Computed values

Calculations on the reaction GeH4(g) → GeH3* + H* (dissociative adsorption) at two neighbouring rebonded atoms at a step's foot (bare Ge and bare Ge) on otherwise H-terminated Si(001)-(2×1) with rebonded SB steps (slab model with a 4.73 nm² lateral cell) with transition-state theory on rev-vdW-DF2//r2SCAN+rVV10 (remark: r2SCAN+rVV10 missed its lab check on barriers) yield a log10(k/s⁻¹) from the adsorbed state at 1000 °C of 11.4. Calculations on the reaction O-H* + SiH2(NEt2)2 → O-SiH2(NEt2)* + HNEt2 (first ligand exchange) on hydroxylated monoclinic HfO2(-111), with 2.3 terminal OH and 2.3 bridging OH per nm² (1.31 nm² cell) with transition-state theory on r2SCAN+rVV10 (remark: this method missed its lab check on barriers; a barrierless path may exist; a higher saddle may lie on the way; a lower path may exist; the products lie above the transition state; the reference surface relaxed to a lower form) yield a log10(k/s⁻¹) from the adsorbed state at 100 °C of 10.8, a log10(k/s⁻¹) from the adsorbed state at 200 °C of 11.1, a log10(k/s⁻¹) from the adsorbed state at 300 °C of 11.3 and a log10(k/s⁻¹) from the adsorbed state at 400 °C of 11.5. Calculations on the reaction SiH2* → SiH* + H* (decomposition of an adsorbed fragment; the group's H moves to a surface Si atom that is two bonds from its site) bridging the two atoms of one dimer (Si and Si) on otherwise clean Si(001)-2×1, with one C atom in the nearest like top site that isn't bonded to the site (2.36 nm² cell) with transition-state theory on HSE06-D3(BJ)//r2SCAN+rVV10 (remark: r2SCAN+rVV10 missed its lab check on barriers; the path was followed in a higher electronic state) yield a log10 of k in 1/s for the activated step at a temperature of 400 °C of 4.3, a log10 of k in 1/s for the activated step at a temperature of 600 °C of 6.3, a log10 of k in 1/s for the activated step at a temperature of 800 °C of 7.5 and a log10 of k in 1/s for the activated step at a temperature of 1000 °C of 8.4. Calculations on the reaction O-Ru(EtCp)* + H2O + H2O → O-Ru(OH)* + EtCpH + H2O (co-reactant's ligand exchange; following O-H* + Ru(EtCp)(dmpd) → O-Ru(EtCp)* + Hdmpd; the grafted Ru is bonded to one O and one OH of the surface; dmpd = 2,4-dimethylpentadienyl) on hydroxylated α-cristobalite SiO2(101) with 4.9 single silanols per nm² (slab model with a 1.63 nm² lateral cell) with transition-state theory on ωB97M-V//r2SCAN+rVV10 (remark: r2SCAN+rVV10 missed its lab check on barriers; a lower path may exist; a spin crossing wasn't calculated; the products lie above the transition state) yield a log10(k/s⁻¹) from the adsorbed state at 100 °C of -9.5, a log10(k/s⁻¹) from the adsorbed state at 200 °C of -4.8, a log10(k/s⁻¹) from the adsorbed state at 300 °C of -1.8 and a log10(k/s⁻¹) from the adsorbed state at 400 °C of 0.3. Calculations on the etch step (*Si)2SiF2 + HF(g) + H2O(g) → (*Si)SiF3 + *SiH + H2O(g) (HF breaking the Si-Si back bond, with H2O as the proton's relay; once the site has reacted with 1 HF) on Si(111), with one H on each top Si atom (1.15 nm² cell) with transition-state theory on rev-vdW-DF2//r2SCAN+rVV10 (remark: r2SCAN+rVV10 missed its lab check on barriers; a lower path may exist) yield a log10(k/s⁻¹) from the adsorbed state at 25 °C of -11.2, a log10(k/s⁻¹) from the adsorbed state at 250 °C of -1.9 and a log10(k/s⁻¹) from the adsorbed state at 600 °C of 3.0. With transition-state theory on r2SCAN+rVV10, we obtain for the ligand transfer F* + AlCl(CH3)2 → Cl* + AlF(CH3)2, which hands Cl to a top Al atom (originally bonded to 2 O and 2 F) on fluorinated α-Al2O3(0001) with 10.2×10¹⁴ F/cm² (periodic surface cell, 1.37 nm² in area) (remark: this method missed its lab check on barriers; a higher saddle may lie on the way; a lower path may exist; the products lie above the transition state; the starting site has a lower form) a log10(k/s⁻¹) from the adsorbed state at 150 °C of 10.8, a log10(k/s⁻¹) from the adsorbed state at 250 °C of 11.1 and a log10(k/s⁻¹) from the adsorbed state at 350 °C of 11.3. Calculations on the reaction Al (second layer) + Si (top layer) → Al (top layer) + Si (second layer) (direct exchange between the top two layers; the two bonded atoms swap places directly, with no adatom or vacancy to help) on clean Si(001)-2×1, strained by +1.5% in its plane (2.44 nm² cell) with transition-state theory on HSE06-D3(BJ)//r2SCAN+rVV10 (remark: not checked against measurements; a bare dimer is flat rather than buckled in some state; its electronic state is in doubt; on this stretched face a flat dimer may be lower) yield a log10 of k in 1/s for the activated step at a temperature of 400 °C of 0.0, a log10 of k in 1/s for the activated step at a temperature of 600 °C of 3.2, a log10 of k in 1/s for the activated step at a temperature of 800 °C of 5.2 and a log10 of k in 1/s for the activated step at a temperature of 1000 °C of 6.5. With transition-state theory on HSE06-D3(BJ)//r2SCAN+rVV10, we obtain for the reaction O-H* + AlMe2Cl → O-AlMeCl* + CH4 (first ligand exchange) on hydroxylated monoclinic ZrO2(-111), with 4.5 bridging OH per nm² (1.33 nm² cell) (remark: r2SCAN+rVV10 missed its lab check on barriers; a lower path may exist) a log10(k/s⁻¹) from the adsorbed state at 100 °C of 5.5, a log10(k/s⁻¹) from the adsorbed state at 200 °C of 7.1, a log10(k/s⁻¹) from the adsorbed state at 300 °C of 8.2 and a log10(k/s⁻¹) from the adsorbed state at 400 °C of 8.9. Calculations on the reaction Ru(EtCp)2 → C14H17Ru* + H* (dissociative adsorption) on Ir(111), with a quarter layer of O in fcc hollows (2×2) (slab model with a 1.02 nm² lateral cell) with transition-state theory on rev-vdW-DF2//r2SCAN+rVV10 (remark: r2SCAN+rVV10 missed its lab check on barriers; a higher saddle may lie on the way) yield a log10(k/s⁻¹) from the adsorbed state at 100 °C of 0.3, a log10(k/s⁻¹) from the adsorbed state at 200 °C of 2.9, a log10(k/s⁻¹) from the adsorbed state at 300 °C of 4.5 and a log10(k/s⁻¹) from the adsorbed state at 400 °C of 5.7. With transition-state theory on r2SCAN+rVV10, we obtain for the reaction N-H* + ZrCp(NMe2)3 → N-Zr(C5H5)(NMe2)2* + HNMe2 (first ligand exchange) on β-Si3N4(0001) surface with 6.0 NH2/nm² and 6.0 NH/nm² (slab model with a 1.50 nm² lateral cell) (remark: this method missed its lab check on barriers) a log10(k/s⁻¹) from the adsorbed state at 100 °C of -0.9, a log10(k/s⁻¹) from the adsorbed state at 200 °C of 2.0, a log10(k/s⁻¹) from the adsorbed state at 300 °C of 3.8 and a log10(k/s⁻¹) from the adsorbed state at 400 °C of 5.1. Calculations on the reaction GeH4(g) → GeH3* + H* (dissociative adsorption) at the two atoms of one dimer (bare Si and bare Si) on clean Si(001)-2×1 having a lone arsenic atom in the subsurface position just under the site (slab model with a 2.36 nm² lateral cell) with transition-state theory on r2SCAN+rVV10 (remark: this method missed its lab check on barriers) yield a log10(k/s⁻¹) from the adsorbed state at 800 °C of 10.5 and a log10(k/s⁻¹) from the adsorbed state at 1000 °C of 10.8. Calculations on the reaction O-H* + Hf(NMe2)4 → O-Hf(NMe2)3* + HNMe2 (first ligand exchange) on GaN(0001), with OH on three in four of the top Ga atoms and H2O on the rest (slab model with a 1.05 nm² lateral cell) with transition-state theory on HSE06-D3(BJ)//r2SCAN+rVV10 (remark: r2SCAN+rVV10 missed its lab check on barriers; a barrierless path may exist; a lower path may exist; the polar slab has an unscreened field) yield a log10(k/s⁻¹) from the adsorbed state at 100 °C of 8.5, a log10(k/s⁻¹) from the adsorbed state at 200 °C of 9.4, a log10(k/s⁻¹) from the adsorbed state at 300 °C of 10.0 and a log10(k/s⁻¹) from the adsorbed state at 400 °C of 10.4.